Formula & Case & Theory & Remark & Infrared intensity gained (per cell, as that of one line of the same height) [km/mol] \\
\hline
clean Ir(111) surface & gain peak (mostly the symmetric C-H stretch of CH3 bonded to N) in the infrared difference spectrum (after less before, reacting groups only, field normal to the surface, 20 cm-1 line width) of the step Ti(NMe2)4 → Ti(NMe2)3* + NMe2*, 1.0 nm² surface cell & r2SCAN+rVV10 & not checked against measurements; the product may have lower forms & 86 \\
hydroxylated monoclinic HfO₂(1̄11) slab carrying 2.3 bridging and 2.3 terminal OH groups per square nanometer & gain peak (mostly the O-H stretch of hydrogen-bonded OH bonded to two Hf; the higher in wavenumber of 2 such) in the infrared difference spectrum (after less before, reacting groups only, field normal to the surface, 20 cm-1 line width) of the step O-H* + Si2Cl6 → O-Si(SiCl3)Cl2* + HCl (SiCl3 = trichlorosilyl), 1.3 nm² surface cell & r2SCAN+rVV10 & not checked against measurements; the product may have lower forms & 51 \\
a-InGaZnO₄ (6.9 OH/nm²) & gain peak (mostly the O-H stretch of OH bonded to Ga and In) in the infrared difference spectrum (after less before, reacting groups only, field normal to the surface, 20 cm-1 line width) of the step O-H* + O-HfCl3* → (O)2HfCl2* + HCl (earlier: HfCl4 binds at O-H and loses Cl as HCl), 1.2 nm² surface cell & r2SCAN+rVV10 & not checked against measurements; one small patch, and a learned potential made the glass; the product may have lower forms & 22 \\
low-cristobalite SiO₂(101) (single-silanol coverage: 4.9 nm⁻²) & gain peak (mostly the antisymmetric deformation of CH3 bonded to Hf) in the infrared difference spectrum (after less before, reacting groups only, field normal to the surface, 20 cm-1 line width) of the step O-H* + Hf(MeCp)2Me(OMe) → O-Hf(MeCp)Me(OMe)* + MeCpH, 1.6 nm² surface cell & r2SCAN+rVV10 & not checked against measurements; the product may have lower forms & 2.3 \\
β-Si₃N₄(0001) with 6.0 NH₂/nm² and 6.0 NH/nm² & gain peak (mostly the scissor of NH2 bonded to Hf and N) in the infrared difference spectrum (after less before, reacting groups only, field normal to the surface, 20 cm-1 line width) of the step N-HfCl3* + N2H4 → N-HfCl2(NHNH2)* + HCl (earlier: HfCl4 binds at N-H and loses Cl as HCl), 1.5 nm² surface cell & r2SCAN+rVV10 & not checked against measurements; the product may have lower forms & 7.3 \\
Si(001)-(2×1) surface terminated with hydrogen except at the reaction site & gain peak (mostly the symmetric C-H stretch of CH3 bonded to Si) in the infrared difference spectrum (after less before, reacting groups only, field normal to the surface, 20 cm-1 line width) of the step SiH3CH3(g) → SiH3* + CH3* (at the two atoms of one dimer (bare Si and bare Ge)), 2.4 nm² surface cell & r2SCAN+rVV10 & not checked against measurements; the product may have lower forms & 2.1 \\
clean α-Al₂O₃(0001) surface & gain peak (mostly the rock of CH3 bonded to N; the 2nd highest in wavenumber of 4 such) in the infrared difference spectrum (after less before, reacting groups only, field normal to the surface, 20 cm-1 line width) of the step SiMe2(NMe2)2 → SiMe2(NMe2)* + NMe2*, 1.4 nm² surface cell & r2SCAN+rVV10 & not checked against measurements; other bonds also changed, which the equation doesn't show; the product may have lower forms & 1.7 \\
bare Rh(111) & gain peak (mostly the C-H stretch of CH3 bonded to two Rh) in the infrared difference spectrum (after less before, reacting groups only, field normal to the surface, 20 cm-1 line width) of the step OMe* → O* + CH3* (earlier: OMe is adsorbed alone), 1.0 nm² cell & r2SCAN+rVV10 & not checked against measurements; the product may have lower forms & 1.4 \\